Simulation summary

A (110)-oriented surface of YAlO₃ (yttrium monoaluminate) in Pmc2₁ (slab thickness = 11.8 Å) was studied in HSE06 hybrid DFT, where its calculated band gap equals 5.21 eV.

A (101̄0)-oriented surface of Hf₂Si (dihafnium silicide) in P6̄2m (slab thickness = 18.8 Å) was studied in HSEsol, where its calculated band gap equals 0.00 eV.

InGa₂Te₃ in C2/m was studied in DFT-LDA, where its calculated band gap equals 0.84 eV.

an Y₆GaAs₂(101̄0) slab in P6̄2m (slab thickness = 20.3 Å) was studied in HSE06 hybrid DFT, where its calculated band gap equals 0.00 eV.

Within DFT-LDA, a Ni₂CuIn(100) slab in I4̄m2 (slab thickness = 5.6 Å) is found to have a calculated band gap of 0.00 eV.

Within r2SCAN meta-GGA, a Ba₂In₆Sn(101̄0) slab in P3̄m1 (slab thickness = 11.7 Å) is found to have a calculated band gap of 0.00 eV.

ordered P₂Se₀.₅S₂.₅ in P1 was studied in HSE06+D3, where its calculated band gap equals 3.09 eV.

Within HSEsol+SOC, a Ga₂STe₂(100) slab in Imm2 (slab thickness = 10.3 Å) is found to have a calculated band gap of 2.24 eV.

Mn₃B₄ in C2/m was studied in HSE06 hybrid DFT, where its calculated band gap equals 0.00 eV. In experiments on Mn3B4 (Immm), the band gap is 0 eV (metallic, no gap).

Within HSE06 hybrid DFT, Ca₃AgIn₂ in P4/mmm is found to have a calculated band gap of 0.00 eV.

A freestanding sheet of InGaSSe in P3m1 (N = 2 layers) was studied in HSE06+D3, where its calculated band gap equals 2.02 eV.

Within rev-vdW-DF2, the (10-10) surface of BaPt2CuGa4 in R-3m (4.9 Å film) is found to have a calculated band gap of 0.00 eV.

Within r2SCAN meta-GGA, ordered GaSe₀.₅S₀.₅ in Imm2 is found to have a calculated band gap of 1.74 eV.

a Ru₃CoNi₂(010) slab in Cm (slab thickness = 3.9 Å) was studied in BEEF-vdW, where its calculated band gap equals 0.00 eV.

Within HSE06 hybrid DFT, Hg₂Zn₃S₄Te in Cm is found to have a calculated band gap of 0.41 eV.

Within WC, a NbNi₂(001) slab in I4/mmm (slab thickness = 15.6 Å) is found to have a calculated band gap of 0.00 eV.

Within HSE06 hybrid DFT, In5NP4 in R3m is found to have a calculated band gap of 0.00 eV.

a MgCuAs(101̄0) slab in P6₃mc (slab thickness = 17.7 Å) was studied in HSE06 hybrid DFT, where its calculated band gap equals 0.00 eV.

The (11-20) surface of Zr2GaC in R3m (9.9 Å film) was studied in r2SCAN meta-GGA, where its calculated band gap equals 0.00 eV.

Within r2SCAN meta-GGA, BaPbHf₂O₆ in Imm2 is found to have a calculated band gap of 4.15 eV.

Within HSE06 hybrid DFT, an IrRh₂Pt(112̄0) slab in R3̄m (slab thickness = 5.4 Å) is found to have a calculated band gap of 0.00 eV.

CaB₂SnO₆ in R3̄ was studied in r2SCAN meta-GGA, where its calculated band gap equals 4.73 eV.

Within SOGGA, a (112̄0)-oriented film of SrSn₂Ge₂ (≈10-Å-thick layer, indices in the ordered crystal's lattice basis) is found to have a calculated band gap of 0.00 eV.

Sn₂SiN₄ in Imma was studied in HSE06 hybrid DFT, where its calculated band gap equals 2.16 eV.

Within GW (G0W0@PBEsol), Al₂SnIBr₅ in P1 is found to have a calculated band gap of 3.72 eV.

Within HSE06 hybrid DFT, a Pd₅Ni(110) slab in P4/mmm (slab thickness = 3.8 Å) is found to have a calculated band gap of 0.00 eV.

Within HSE12, the (100) surface of PtSnS in Pca21 (12.2 Å film) is found to have a calculated band gap of 0.65 eV.

Within HSE06 hybrid DFT, Mg₂CdZnS₄ in Cm is found to have a calculated band gap of 3.29 eV.

Within evGW0@r²SCAN, Na₂TaNbO₆ in R3 is found to have a calculated band gap of 4.62 eV.

MnSn₄Se₅ in I4 was studied in HSE06 hybrid DFT, where its calculated band gap equals 0.65 eV.

a Co₃Pd(100) slab in I4/mmm (slab thickness = 7.2 Å) was studied in TM, where its calculated band gap equals 0.00 eV.

The (001) surface of In2Al in C2/c (8.9 Å film) was studied in HSE06 hybrid DFT, where its calculated band gap equals 0.00 eV.